Q: What does r2SCAN+rVV10 give for Ca2N (dicalcium nitride) (P-3m1)?
A: The Ca 3d PDOS at EF (states/eV/Ca atom) is 0.17 and the N 2p PDOS at EF (states/eV/N atom) is 0.094.

Q: What does r2SCAN+rVV10 give for VCsPS5 (P-1)?
A: The magnetic moment on the vanadium atom is 1.05 μ_B.

Q: What does DFT (r2SCAN) give for Ba2Ca2Au3 (C2/m)?
A: The atomic volume is 34 Å³/atom.

Task: estimate the DFT (r2SCAN) result for InMg4Ba5 (P4/mmm).
Answer: Re εr at 633 nm wavelength -3.0 and imaginary part of the dielectric constant at a wavelength of 633 nm 13

Task: estimate the r2SCAN+U result for MnPO4 (manganese(III) phosphate) (C2/c).
Answer: rigidity modulus 62.9 GPa, modulus of elasticity 153 GPa, Poisson's ratio ν 0.22, calculated density 3.76 g/cm³, modulus of hydrostatic compression 75.2 GPa and A^U 1.2
Measurements on MnPO4 (purpurite, Pnma) find a density of 3.4 g/cm³.

Q: What does DFT (r2SCAN) give for Ca3EuZr4O12 (Pm)?
A: The μ_0M_s is 0.31 T.

Task: estimate the DFT (r2SCAN) result for Sr3P2O2S6 (P-3m1).
Answer: bulk/shear modulus ratio 2.98, compressional wave velocity 4.29 km s⁻¹, transverse acoustic velocity 2.07 km s⁻¹, mean sound speed 2.33 km s⁻¹, Debye characteristic temperature 245 K and κph,min 0.59 W/(m·K)

Task: estimate the r2SCAN+rVV10 result for ScSe2S (Cmcm).
Answer: Sc-site Vzz -0.72 ×10²¹ V/m², quadrupole asymmetry parameter for scandium 0.01, Sc quadrupolar coupling constant CQ (absolute value) 3.81 MHz, Sc NQR frequency ν_NQR (highest line) 0.817 MHz, S-site Vzz -3.05 ×10²¹ V/m² and quadrupole asymmetry parameter for sulfur 0.05

Q: What does DFT (r2SCAN) give for AcCu3Tl2F12 (R-3m)?
A: The magnetic moment per atom is 0.2 μB per atom.

Task: estimate the DFT (r2SCAN) result for HfAl2Sr3O8 (P-3m1).
Answer: atomic volume 14 Å³/atom

Q: What does r2SCAN+rVV10 shifted to the HSE06 gap give for HfIn2Br5Cl (I4mm)?
A: The static refractive index n(0) is 2.16, the high-frequency dielectric constant is 4.65, the n(589 nm) is 2.26, the long-wavelength birefringence is 0.007, the Δn at 589 nm is 0.006 and the Abbe's number is 15.

Task: estimate the DFT (r2SCAN) result for Au3Ag8Pd (P2/m).
Answer: ρλ figure of merit along the worst transport axis 12.9 ×10⁻¹⁶ Ω m²

Q: What does hybrid DFT (HSE06) give for Cs3AcAs2O6 (P-3m1)?
A: The calculated Eg^dir is 4.63 eV, the calculated electronic band gap Eg with SOC included is 4.53 eV and the calculated spin-orbit-corrected direct band-gap energy is 4.61 eV.

Task: estimate the DFT (r2SCAN) result for AgTaO3 (silver tantalate) (Pnma).
Answer: energy separation ΔE to the next valence band 0.00 eV

Task: estimate the DFT (r2SCAN) result for PtNbGe (P-62m).
Answer: occupation n_4p per Ge atom 2.9 and occupied Ge 4p band center relative to the Fermi level -4.50 eV

Task: estimate the DFT (r2SCAN) result for Ga2Cu5Ti (P4/mmm).
Answer: Ti-site Vzz -1.86 ×10²¹ V/m², quadrupole asymmetry parameter for titanium 0.00, Ti quadrupolar coupling constant CQ (absolute value) 11.1 MHz and Ti NQR frequency ν_NQR (highest line) 2.38 MHz